With r2SCAN+rVV10, we obtain for Y3C (space group C2/m, No. 12) (wavelength: 633, thickness: 10) a chroma of 3, a solar absorption efficiency of a flat surface of 55 %, a visible light transmittance of a film 10 nm thick of 43 %, a width of the energy window where the principal components of Re ε differ in sign of 0.00 eV, a reflectance contrast between polarisations at 633 nm of 2 points and a volume-normalized absorption cross-section of a small spherical particle in water, averaged over λ = 400–700 nm of 22.3 μm² per μm³.
With DFT (PBEsol), we obtain for Ca2HgAl2 (space group I4/mmm, No. 139) (wavelength: 532, thickness: 10) a chroma of 10, a solar absorption efficiency of a flat surface of 21 %, a visible light transmittance of a film 10 nm thick of 54 %, a width of the energy window where the principal components of Re ε differ in sign of 0.00 eV and a reflectance contrast between polarisations at 532 nm of 50 points.
With DFT (PBEsol), we obtain for SrIn3 (space group Pm-3m) (wavelength: 532, thickness: 10) a chroma of 4, a solar absorption efficiency of a flat surface of 18 %, a visible light transmittance of a film 10 nm thick of 28 %, a width of the energy window where the principal components of Re ε differ in sign of 0.00 eV and a reflectance contrast between polarisations at 532 nm of 0 points.
Calculations on MoCrB2 (space group I-4m2, No. 119) with r2SCAN meta-GGA yield a chroma of 7, a CIE L* of 79, an a* (+ red, − green) of 0.00, a b* value of 7, a minimum plasma frequency over polarization directions of 2.14 eV and a solar absorption efficiency of a flat surface of 39 %.
With DFT (PBEsol), we obtain for Lu2MgPd3 (space group P4/mmm, No. 123) (wavelength: 633, thickness: 10) a chroma of 15, a solar absorption efficiency of a flat surface of 34 %, a visible light transmittance of a film 10 nm thick of 45 %, a width of the energy window where the principal components of Re ε differ in sign of 0.00 eV, a reflectance contrast between polarisations at 633 nm of 15 points and a volume-normalized absorption cross-section of a small spherical particle in water, averaged over λ = 400–700 nm of 31.3 μm² per μm³.
Calculations on ScAl2 (space group P6_3/mmc, No. 194) (wavelength: 231, thickness: 10) with r2SCAN meta-GGA yield a chroma of 3, a solar absorption efficiency of a flat surface of 40 %, a visible light transmittance of a film 10 nm thick of 18 %, a width of the energy window where the principal components of Re ε differ in sign of 0.00 eV and a reflectance contrast between polarisations at 231 nm of 2 points.
With DFT (PBEsol), we obtain for CaHf2N3 (space group P6_3/mmc, No. 194) (wavelength: 633, thickness: 10) a chroma of 28, a solar absorption efficiency of a flat surface of 56 %, a visible light transmittance of a film 10 nm thick of 76 %, a width of the energy window where the principal components of Re ε differ in sign of 0.04 eV and a reflectance contrast between polarisations at 633 nm of 3 points.
With DFT (PBE), we obtain for CaPt2Ga2 (space group I4/mmm) (wavelength: 633, thickness: 10) a chroma of 14, a solar absorption efficiency of a flat surface of 31 %, a visible light transmittance of a film 10 nm thick of 42 %, a width of the energy window where the principal components of Re ε differ in sign of 0.00 eV and a reflectance contrast between polarisations at 633 nm of 7 points.
Calculations on BaHg2Tl2 (space group P4/nmm) (wavelength: 532, thickness: 10) with DFT (PBEsol) yield a chroma of 1, a solar absorption efficiency of a flat surface of 38 %, a luminous transmittance T_lum at a film thickness of 10 nm of 23 % and a width of the energy window where the principal components of Re ε differ in sign of 0.00 eV.
With DFT (PBEsol), we obtain for Pd4ZnAl3 (space group Im-3m) (wavelength: 633, thickness: 10) a chroma of 40, a solar absorption efficiency of a flat surface of 26 %, a visible light transmittance of a film 10 nm thick of 67 %, a width of the energy window where the principal components of Re ε differ in sign of 0.00 eV and a reflectance contrast between polarisations at 633 nm of 0 points.
With DFT (PBE), we obtain for PdIn2Sn2 (space group P4bm, No. 100) (wavelength: 532, thickness: 10) a chroma of 2, a solar absorption efficiency of a flat surface of 21 %, a visible light transmittance of a film 10 nm thick of 18 %, a width of the energy window where the principal components of Re ε differ in sign of 0.00 eV and a reflectance contrast between polarisations at 532 nm of 7 points.
Calculations on BaCd2Sn2 (space group I4/mmm, No. 139) (wavelength: 508, thickness: 10) with r2SCAN meta-GGA yield a chroma of 0.00, a solar absorption efficiency of a flat surface of 37 %, a visible light transmittance of a film 10 nm thick of 26 %, a width of the energy window where the principal components of Re ε differ in sign of 0.27 eV and a reflectance contrast between polarisations at 508 nm of 6 points.
Calculations on Ti2Pd3Pt3 (space group P63/mmc) (wavelength: 633, thickness: 10) with r2SCAN meta-GGA yield a chroma of 2, a solar absorption efficiency of a flat surface of 37 %, a visible light transmittance of a film 10 nm thick of 8 %, a width of the energy window where the principal components of Re ε differ in sign of 0.00 eV and a reflectance contrast between polarisations at 633 nm of 5 points.
With DFT (PBEsol), we obtain for SrZn2 (space group Imma) (wavelength: 633, thickness: 10) a chroma of 4, a solar absorption efficiency of a flat surface of 33 %, a visible light transmittance of a film 10 nm thick of 26 %, a width of the energy window where the principal components of Re ε differ in sign of 0.00 eV and a reflectance contrast between polarisations at 633 nm of 1 points.
Calculations on VS2 (space group P-3m1) (wavelength: 633, thickness: 200) with DFT (PBEsol) yield a chroma of 8, a solar absorption efficiency of a flat surface of 54 %, a visible light transmittance of a film 200 nm thick of 0.0 %, a width of the energy window where the principal components of Re ε differ in sign of 0.00 eV and a reflectance contrast between polarisations at 633 nm of 20 points.
Calculations on Mg2Cu (space group Pnma, No. 62) (wavelength: 633, thickness: 10) with r2SCAN meta-GGA yield a chroma of 2, a solar absorption efficiency of a flat surface of 13 %, a visible light transmittance of a film 10 nm thick of 28 %, a width of the energy window where the principal components of Re ε differ in sign of 0.00 eV, a reflectance contrast between polarisations at 633 nm of 3 points and a volume-normalized absorption cross-section of a small spherical particle in water, averaged over λ = 400–700 nm of 8.6 μm² per μm³.
With DFT (PBEsol), we obtain for CaCd2In (space group P4/mmm, No. 123) (wavelength: 633, thickness: 10) a chroma of 3, a solar absorption efficiency of a flat surface of 18 %, a visible light transmittance of a film 10 nm thick of 33 %, a width of the energy window where the principal components of Re ε differ in sign of 0.00 eV and a reflectance contrast between polarisations at 633 nm of 7 points.
Calculations on InNb2NCl2 (space group P-3m1, No. 164) (wavelength: 633, thickness: 10) with DFT (PBEsol) yield a chroma of 3, a solar absorption efficiency of a flat surface of 42 %, a luminous transmittance T_lum at a film thickness of 10 nm of 51 % and a width of the energy window where the principal components of Re ε differ in sign of 0.88 eV.
With DFT (PBE), we obtain for Y2Zn2Al (space group Immm, No. 71) (wavelength: 300, thickness: 10) a chroma of 10, a solar absorption efficiency of a flat surface of 40 %, a luminous transmittance T_lum at a film thickness of 10 nm of 37 % and a width of the energy window where the principal components of Re ε differ in sign of 0.00 eV.
With DFT (PBEsol), we obtain for SrTl2In2 (space group I4/mmm, No. 139) (wavelength: 300, thickness: 10) a chroma of 3, a solar absorption efficiency of a flat surface of 31 %, a visible light transmittance of a film 10 nm thick of 17 %, a width of the energy window where the principal components of Re ε differ in sign of 0.00 eV and a reflectance contrast between polarisations at 300 nm of 7 points.
Calculations on KZnAl3Ge (space group Cmcm) (wavelength: 633, thickness: 10) with DFT (PBE) yield a chroma of 6, a solar absorption efficiency of a flat surface of 32 %, a visible light transmittance of a film 10 nm thick of 8 %, a width of the energy window where the principal components of Re ε differ in sign of 0.13 eV and a reflectance contrast between polarisations at 633 nm of 2 points.
With r2SCAN meta-GGA, we obtain for Hf2BSe MAX phase (wavelength: 633, thickness: 10) a chroma of 13, a solar absorption efficiency of a flat surface of 54 %, a luminous transmittance T_lum at a film thickness of 10 nm of 35 % and a width of the energy window where the principal components of Re ε differ in sign of 0.36 eV.
Calculations on LaPd2Si2 (space group I4/mmm, No. 139) (wavelength: 633, thickness: 10) with DFT (PBEsol) yield a chroma of 8, a solar absorption efficiency of a flat surface of 42 %, a visible light transmittance of a film 10 nm thick of 39 %, a width of the energy window where the principal components of Re ε differ in sign of 0.00 eV and a reflectance contrast between polarisations at 633 nm of 21 points.
Calculations on BaCaGe4 (space group P6/mmm) (wavelength: 800, thickness: 10) with DFT (PBEsol) yield a chroma of 7, a solar absorption efficiency of a flat surface of 41 %, a visible light transmittance of a film 10 nm thick of 27 %, a width of the energy window where the principal components of Re ε differ in sign of 0.00 eV and a reflectance contrast between polarisations at 800 nm of 19 points.
Calculations on BaGeSiH (space group P4/nmm, No. 129) (wavelength: 633, thickness: 10) with r2SCAN meta-GGA yield a chroma of 6, a solar absorption efficiency of a flat surface of 52 %, a visible light transmittance of a film 10 nm thick of 50 %, a width of the energy window where the principal components of Re ε differ in sign of 0.40 eV and a reflectance contrast between polarisations at 633 nm of 15 points.
Calculations on Ba2AcNb7O17 (space group P2/m, No. 10) (wavelength: 555, thickness: 200) with r2SCAN meta-GGA yield a chroma of 10, a solar absorption efficiency of a flat surface of 70 %, a visible light transmittance of a film 200 nm thick of 1 % and a reflectance contrast between polarisations at 555 nm of 15 points.
Calculations on Y4PtTe3 (space group Pm-3m, No. 221) (wavelength: 633, thickness: 10) with DFT (PBEsol) yield a chroma of 16, a solar absorption efficiency of a flat surface of 53 %, a visible light transmittance of a film 10 nm thick of 54 %, a width of the energy window where the principal components of Re ε differ in sign of 0.00 eV and a reflectance contrast between polarisations at 633 nm of 0 points.
With DFT (PBE), we obtain for Y2MgSn2 (space group P4/mbm, No. 127) (wavelength: 300, thickness: 10) a chroma of 1, a solar absorption efficiency of a flat surface of 48 %, a luminous transmittance T_lum at a film thickness of 10 nm of 24 % and a width of the energy window where the principal components of Re ε differ in sign of 0.00 eV.
With DFT (PBE), we obtain for SrSn2Bi (space group P4/mmm) (wavelength: 633, thickness: 10) a chroma of 5, a solar absorption efficiency of a flat surface of 21 %, a luminous transmittance T_lum at a film thickness of 10 nm of 26 % and a width of the energy window where the principal components of Re ε differ in sign of 0.00 eV.
With r2SCAN meta-GGA, we obtain for Ac2IrTl4In4 (space group P4/mmm) (wavelength: 633, thickness: 10) a chroma of 8, a solar absorption efficiency of a flat surface of 32 %, a visible light transmittance of a film 10 nm thick of 25 %, a width of the energy window where the principal components of Re ε differ in sign of 0.00 eV and a reflectance contrast between polarisations at 633 nm of 4 points.
Calculations on Mg2PdAl (space group P63/mmc) (wavelength: 532, thickness: 10) with DFT (PBEsol) yield a chroma of 8, a solar absorption efficiency of a flat surface of 34 %, a visible light transmittance of a film 10 nm thick of 27 %, a width of the energy window where the principal components of Re ε differ in sign of 0.39 eV and a reflectance contrast between polarisations at 532 nm of 10 points.
Calculations on ZrCl3 (space group P6_3/mcm, No. 193) with r2SCAN+D4 yield a chroma of 44, a CIE L* of 60, an a* (+ red, − green) of 2, a b* value of 44, a 633 nm reflectivity of 36 % and a solar absorption efficiency of a flat surface of 69 %.